Simulation summary

* low-density a-InGaZnO4 (ρ = 5.53 g/cm³), O atom (bonded to 2 In and 2 Ga; 3.76 Å from the defect) at an O vacancy (charge +2; the missing O was bonded to 2 In, 1 Ga and 1 Zn; nearest metals Zn at 2.2 Å, In at 2.5 Å, In at 2.6 Å, Ga at 3.0 Å and Ga at 3.3 Å): HSE06 on r2SCAN geometries (remark: such values missed their lab check; a learned potential made the glass; includes a lasting rearrangement of the glass) quadrupole coupling C_Q of ¹⁷O -2.60 MHz
* a-SiO2 (4.1 OH/nm²), reaction [C2H5O]* + MoO2Cl2 → Cl* + [C2H5O]MoO2Cl at a full inhibitor layer of ethanol (bound by EtOH + OH* → C2H5O* + H2O; 3.4 per nm²), A = 1.45 nm² per cell: HSE06-D3(BJ)//r2SCAN+rVV10 (remark: not checked against measurements; one patch of a glass that a learned potential made; the slab has a lower form) reaction energy (from the separated reactants to the adsorbed products) -0.01 eV, reaction energy (from the separated reactants to the separated products) 0.42 eV